compound, system, method, remark, Mo-Cl distance in the transition state (breaking bond) [Å], magnitude of the transition state's imaginary frequency (rigid slab) [cm-1], net Bader charge on the adsorbate in the transition state [e], zero-point correction to the forward barrier [eV]
"MoO₂Cl₂* → MoO₂Cl* + Cl* on O-precovered, Si-terminated Mo₃Si(110) (11.8 O/nm²)", 1.35 nm² surface supercell, rev-vdW-DF2, "the layer has a lower arrangement that the search missed; the surface itself rearranges; the layer rearranges into a higher form than its reference, and a lower one may exist", 3.31, 37, -2.29, 0.00